Simulation summary

* niobium carbide (Fm-3m), germanium in an interstitial position (Ge_{i}): r²SCAN (remark: not checked against measurements; it pushes an atom of C off its site) solution energy of Ge relative to bulk Ge 7.84 eV
* surface step Rh(acac)3* + O* → Rh(acac)2* + CH3C(O)2CHC(CH3)O* on the rhodium (100) surface, acac: acetylacetonate: r2SCAN+rVV10//rev-vdW-DF2 (remark: this method puts whole depositions too far uphill) ΔE of reaction with adsorbates at infinite separation -1.50 eV